First-principles data

formula & symmetry & case & method & result \\
\hline
Ag$_{3}$MgF$_{6}$ & P2$_{1}$/c, no. 14 & - & DFT (r2SCAN) & mass per unit volume 5.75 g/cm³; energy relative to competing phases 28 meV atom⁻¹; E$_{coh}$ per atom 3.55 eV per atom \\
BaNi$_{2}$Ge$_{2}$ & I4/mmm, no. 139 & - & DFT (r2SCAN) & calculated bandgap 0.00 eV \\
Y$_{2}$CS & P6$_{3}$/mmc, no. 194 & (10-10) slab & DFT (r2SCAN) & ionization energy 4.12 eV \\
NbSn & Cmcm, no. 63 & - & DFT (r2SCAN) & E$_{form}$ 0.10 eV per atom \\
tetragonal In$_{2}$S$_{3}$ & - & Ge$_\text{S}$ defect & r2SCAN, against HSE06's band edges & donor ionization energy ΔE$_{D}$ from the conduction band edge 0.21 eV \\
Hf$_{3}$TiN & C2/m, no. 12 & (11-1) slab & DFT (r2SCAN) & surface energy γ 2.03 J/m2 \\
TiIrSi & Pnma, no. 62 & Y at infinite dilution & DFT (r2SCAN) & enthalpy of solution of Y -1.20 eV; dissolution energy of yttrium at saturation 0.77 eV; volume change per Y solute atom 9.6 Å3 \\
La$_{15}$Cu$_{16}$InO$_{48}$ & R3, no. 146 & - & r2SCAN+U & E$_{form}$ -2.19 eV per atom \\